First-principles data

M08-HX run on Cd₂HgS₂Se [Cm] finished: computed band gap = 3.52 eV
PBEsol run on CsNaPH [P3m1], at 2 GPa finished: computed band gap = 1.36 eV
SCAN run on C₅Ti₄W [I4/m] finished: computed band gap = 0.00 eV
HSEsol run on C₄SiTa₂W [P3m1], +0.8% biaxial strain in the (0001) plane finished: computed band gap = 0.00 eV
HISS run on Al₄As₄GaSb [I-4m2] finished: computed band gap = 1.96 eV
optPBE-vdW run on AuCdCuGeS₃Te [P1], at 4 GPa finished: computed band gap = 0.31 eV
WC run on cesium bromide [P6₃/mmc], started as wurtzite finished: computed band gap = 4.14 eV; vs lab value: CsBr (Pm-3m): band gap 7.3 eV
HSE06 run on Ni₅Zr [Cmmm], -0.8% uniaxial strain along [010] finished: computed band gap = 0.00 eV; vs lab value: unstrained Ni5Zr (AuBe5 type, F-43m): band gap 0 eV (a metal, no gap)